DFT results

Calculations on Mg2In3Ga2 (P-1, no. 2) with r2SCAN yield a magnitude of the Ga quadrupole coupling constant of 17.2 MHz and a highest ν_NQR(Ga) of 9.68 MHz.

Calculations on La4MgPd (F-43m) with r2SCAN yield a magnitude of the Pd quadrupole coupling constant of 224 MHz and a highest ν_NQR(Pd) of 67.1 MHz.

With r2SCAN, we obtain for BaCaLaBiO6 (P-1) a magnitude of the Ca quadrupole coupling constant of 4.42 MHz and a highest ν_NQR(Ca) of 0.946 MHz.

Calculations on EuPdTl2 (Cmcm) with r2SCAN yield a magnitude of the Pd quadrupole coupling constant of 87.1 MHz, a highest ν_NQR(Pd) of 26.1 MHz, a main component Vzz of the EFG tensor at Tl of 15.1 ×10²¹ V/m² and a η of the EFG at Tl of 0.56.